r2SCAN+rVV10 gives triclinic sodium ditungstate (P1̄, no. 2) a ΔEf of -2.35 eV atom⁻¹. As measured, Na2W2O7 (Cmce) has a formation enthalpy of -574.8 kcal/mol (298 K).
r2SCAN, of the electrons alone, at long wavelengths gives rhombohedral sodium orthovanadate (R3c, no. 161) a refractive index of 1.679 and a double refraction of 0.012.